1. Pb7STe6 (space group C2/m), Sn substituting for Pb (Sn_Pb) (site 4 of 4), 1 in 21: DD-RSH-CAM+SOC theoretical energy separation between the highest filled and lowest empty states 0.081 eV
2. Cd2SeTe (space group Pm): DFT (LDA) theoretical energy separation between the highest filled and lowest empty states 0.051 eV